Crystal, Symmetry, Method, Remark, Enthalpy of formation [eV/atom]
Ni10SnSb, C2/m, LDA, doubtful: it includes the strain energy of another functional's geometry, -0.05
TaW5Ti2, I4/mmm, PBEsol, -, -0.03
NaCaCdSb, F-43m, PBEsol, -, -0.50
Pd2Au2Zn, I4/mmm, r²SCAN-L, -, -0.30
RbCuO2, Cmcm, WC, -, -0.98
HfNi4Pt, F-43m, RPA@PBEsol, doubtful: it includes the strain energy of another functional's geometry, -0.50
LuSi2NbO8, I-4m2, PBEsol, -, -3.01
ordered Rb0.5Na0.5ZnBi, P-3m1, PBEsol, -, -0.21
W2GaSi3, P4mm, HSE06, doubtful: it includes the strain energy of another functional's geometry, -0.23
AgAu2AsS4, I-42m, PET-OMAD-S (machine-learned potential), -, 0.05
ordered CdS0.5Se0.5, P-4m2, HSE06, -, -0.77
ordered Sc0.6In0.4N, R-3m, r²SCAN, -, -1.26
BaLuTe2, P4/mmm, MACE-MPA-0 (machine-learned potential), -, -1.26
PdSnSe2, R-3m, SG4, -, -0.36
LuLiO2, P63/mmc, PBEsol, -, -2.87
BaZnGa2Al, I-4m2, HSE06, -, -0.41
InCuHfSe3, Cmcm, PBEsol, -, -0.80
MgZr3P, Pm-3m, r²SCAN, -, -0.42
CoPb2, I4/mcm, LDA, -, 0.22
LaCo2Al, R-3m, mBEEF, -, -0.30
NaAlS2, R-3m, r²SCAN, -, -1.13
La2GaSe, R-3m, r²SCAN+SOC, -, -1.40
Ni5Ag, Cmmm, r²SCAN, -, 0.19
SrAc2S2H4, I4/mmm, r²SCAN+D3(BJ)-ATM, -, -1.47